Compound  Space group  System  Theory  Remark  Result
non-crystalline InGaZnO4 formed by cooling at 3 kelvin per picosecond  -  H atom (of a hydroxyl; nearest O at 0.993 and 1.67 Å; its O has Ga at 1.86 Å (which has 4 O), Zn at 1.95 Å (2 O)) at interstitial H (charge -1; as a hydroxyl; nearest metals Ga at 2.4 Å, Zn at 2.5 Å, Ga at 2.5 Å, Zn at 2.7 Å and Zn at 2.8 Å)  HSE06 on r²SCAN geometries  such values missed their lab check, which had only other elements; a learned potential made the glass; it may ionize in a larger cell; metals trap two of the electrons, and in HSE06 such forms are almost never as stable as charge +1; includes a lasting rearrangement of the glass  quadrupole coupling C_Q of ²H 0.207 MHz; field-gradient asymmetry η 0.08
clean AlN(10-10) surface  -  C atom (bonded to 2 C and O) of intact adsorbed acetylacetone (enol), adsorbate coverage of 1.08 per nm²  PBEsol ΔSCF on r²SCAN+rVV10 geometries  its lab check passed, but had no case like this; at best metastable, as a reacted form is lower  core-level C 1s binding energy (from the vacuum level of the adsorbate-free surface, calibrated to one measured line) 291.01 eV
cleavage of the Si–N bond by aqueous F⁻ in the Si(CH2SiH3)(OH)2-NHSiH3 cluster model of SiCN  -  3 extra explicit H2O, [etchant] = 1 M, associative pathway  ωB97M-V/SMD//B3LYP-D4  this method missed its lab check; in ωB97M-V/SMD it lies below a neighboring minimum, so is no barrier from that side  Gibbs energy of the third transition state relative to the separated reactants (Si-N breaks and H transfer, 25 °C) 62.0 kJ/mol
amorphous In-Zn oxide (In:Zn = 1:2)  -  O atom (bonded to 2 In and 3 Zn; 3.35 Å from the defect) at an O vacancy (charge +2; the missing O was bonded to 3 In and 2 Zn; nearest metals Zn at 2.2 Å, In at 2.4 Å, In at 2.4 Å, Zn at 2.4 Å and In at 2.6 Å)  DFT-r2SCAN  not checked against measurements; a learned potential made the glass; without the cell's charged background, about 0.2 eV higher per unit of positive charge; with the core hole its sign may differ  initial-state O 1s binding-energy shift (relative to its element's mean in the defect-free film) 0.18 eV; initial-state O 1s binding-energy shift (relative to the same atom without the defect) 0.16 eV
N2H4 adsorbed on Ni(111)  -  -  rev-vdW-DF2  -  shortest bond from adsorbate N to surface Ni 2.02 Å; N-H bond length within the adsorbate 1.03 Å; N-N bond length within the adsorbate 1.47 Å
a-InGaZnO (In:Ga:Zn = 5:1:3)  -  O atom (bonded to 3 In and 1 Zn; 2.86 Å from the defect) at an O vacancy (charge +2; the missing O was bonded to 3 In and 1 Zn; nearest metals Zn at 2.1 Å, In at 2.5 Å, In at 2.8 Å, In at 2.9 Å and Zn at 3.2 Å)  DFT-r2SCAN  such values missed their lab check; a learned potential made the glass; includes a lasting rearrangement of the glass  quadrupole coupling C_Q of ¹⁷O 1.19 MHz; field-gradient asymmetry η 0.66
AlRu  Pm-3m, no. 221  freestanding 0.78 nm (111) film, 9 atomic layers, Al-terminated on both sides, ordered H adlayer of 6.5 atoms/nm² on the top surface  PBEsol on rescaled r²SCAN geometries  not checked against measurements  adsorption energy per H atom (against ½ H2, negative if bound, without zero-point energy) -1.02 eV
gas-phase dissociation SiH2(NMe2)2⁺ → SiH2(NMe2)⁺ + NMe2  -  -  ωB97M-V//ωB97X-D3(BJ)  not checked against measurements  dissociation energy at 0 K 2.50 eV
clean TiN(100) surface  -  reaction [C2H3O2]* + Mo(C6H6)2 → [C2H3O2]Mo(C6H6)* + C6H6 at a full inhibitor layer of acetic acid (bound by AcOH → C2H3O2* + ½ H2; 5.6 per nm²), in-plane cell area 1.78 nm²  optB88-vdW//r²SCAN+rVV10  not checked against measurements; from a constrained structure, not a true saddle  activation barrier (from the adsorbed state) 3.67 eV
the reaction CCHCO* → CHC* + CO* on Ir(111) precovered with 4.8 CH3C per nm²  -  1.03 nm² cell  rev-vdW-DF2  -  C-C distance in the transition state (breaking bond) 2.16 Å; magnitude of the transition state's imaginary frequency (rigid slab) 537 cm-1; net Bader charge on the adsorbate in the transition state -0.64 e; zero-point correction to the forward barrier -0.10 eV
gas-phase reaction Pb(OEt)2 → Pb(OH)(OEt) + C2H4  -  -  ωB97M(2)//PBE0-D3(BJ)  not checked against measurements  reaction enthalpy at 298 K 55.5 kJ/mol
zinc-blende InP  F-43m, no. 216  Cl(i)  DD-RSH-CAM  -  distance from the Cl atom to its nearest neighbour, P (charge +1) 2.17 Å; distance from the Cl atom to its nearest neighbour, In (charge -1) 2.58 Å